Calculated properties

| Compound | Symmetry | Method | Enthalpy of formation [eV per atom] |
|---|---|---|---|
| CaHfN2 | P4/nmm | HSE06 hybrid DFT | -1.44 |
| CaO3Re | P-1 | r2SCAN meta-GGA | -2.21 |
| BiLuO3 | Pnma | r2SCAN+rVV10 | -2.56 |
| BaSb2Zn | I4/mmm | optB86b-vdW | -0.65 |